First-principles data

| Crystal | Case | Method | Remark | Result |
|---|---|---|---|---|
| a-SiO2 (normal density, bond-switching model) | one Kr atom, most favorable site in one cell, center to nearest glass atom 3.21 Å before insertion, shortest contact after insertion 3.26 Å for Kr–O, no thermal motion | r2SCAN+rVV10 | the glass is a bond-switching model | highest harmonic frequency of the guest (host atoms fixed) 80 cm-1; 2nd largest harmonic wavenumber of the guest species with the host immobilized 40 cm-1; 3rd highest harmonic normal-mode frequency of the gas species with the glass network fixed 40 cm-1 |
| H/Si(110) at a coverage of one H on every top-layer Si atom | etch step (*Si)(*SiH)2SiCl + HCl(g) → (*Si)(*SiH)SiCl2 + *SiH2 (HCl breaking the Si-Si chain bond), 1.25 nm² surface cell | RPBE//r2SCAN+rVV10 | not checked against measurements | ΔE_ads prior to reaction (< 0 when bound) 0.01 eV; E_rxn (product minus isolated reactants) 1.52 eV |
| reaction WCl(OH)(g) + e⁻ → WCl⁻(g) + OH(g) | - | PBE0-D3(BJ)//ωB97X-D3(BJ) | not checked against measurements; a ground state's spin is unsure | thermochemical threshold Eth(0 K) 3.38 eV |
| amorphous InGaZnO4 (cooled at 3 K/ps) | O atom (bonded to 1 In and 2 Ga; 3.05 Å from the defect) at an O vacancy holding one H (charge -1; as H on metal; the missing O was bonded to 1 In, 1 Ga and 1 Zn; nearest metals In at 1.7 Å, Ga at 1.8 Å, Zn at 2.1 Å, Zn at 2.8 Å and Ga at 3.1 Å) | DFT-r2SCAN | not checked against measurements; a learned potential made the glass; metals trap two of the electrons, and in HSE06 such forms are almost never as stable as charge +1; without the cell's charged background, about 0.2 eV higher per unit of positive charge; with the core hole its sign may differ | O 1s binding energy shift in the initial-state approximation, relative to the O mean in the pristine film 0.24 eV; O 1s binding energy shift without final-state effects, relative to the same atom in the absence of the defect -0.01 eV |
| aqueous-phase conversion of [SnCl(OH)3(H2O)2] to [SnCl2(OH)2(H2O)2] with uptake of Cl⁻ and H⁺ and release of H2O | - | PBE0-D3(BJ)/SMD//B3LYP-D4 with no outer waters and a literature proton hydration energy | not checked against measurements, and ωB97M-V/SMD's mean absolute error on binding constants is 8.1 log units | common logarithm of the reaction equilibrium constant at 25 °C 10.6 |
| am-Ga2O3 | O atom (neighbours Ga at 1.77 Å (which has 4 O), Ga at 1.94 Å (3 O), Ga at 1.95 Å (6 O); 3.23 Å from the defect) at an O vacancy (charge 0; the missing O was bonded to 3 Ga; nearest metals Ga at 1.7 Å, Ga at 1.9 Å, Ga at 3.1 Å, Ga at 3.2 Å and Ga at 3.7 Å) | HSE06 on r2SCAN geometries | such values missed their lab check; a learned potential made the glass; includes a lasting rearrangement of the glass | ¹⁷O NMR quadrupolar coupling parameter C_Q 5.13 MHz; EFG asymmetry parameter η 0.39 |
| Si27C18O45H54 model of organosilicate glass (SiCOH) with a methyl-to-silicon ratio of 2:3 | one CH4 molecule, one amorphous cell, at the diffusion path's bottleneck, nearest atom 1.69 Å from its center in the gas-free matrix, minimum penetrant–matrix distance H–H 2.03 Å | PBE0-D3(BJ) on r2SCAN+rVV10 geometries | not checked against measurements; the glass is a bond-switching model | permeation energy barrier ΔE_perm (top of the easiest pathway through the glass, with the free gas as zero) 0.61 eV; ETS − E_min for diffusion (TS: highest point of the easiest path through the glass, min: lowest-energy site) 0.82 eV |
| amorphous In-Zn oxide (In:Zn = 1:1) | Zn atom (bonded to 4 O at 1.93 to 2.05 Å), defect-free, quenched sample 1 | r2SCAN with semicore states | such values missed their lab check; a learned potential made the glass | QCC C_Q for Zn-67 22.4 MHz |